DFT results

Pd [Fm-3m]
functional: DFT (r2SCAN)
electron-phonon mass enhancement parameter λ: 0.392
mean free path of electrons at 300 K: 7.859 nm

cubic ZrC, uniaxial strain ε = +3% along [110]
functional: DFT (PBEsol)
electron-phonon mass enhancement parameter λ: 0.181
mean free path of electrons at 300 K: 20.26 nm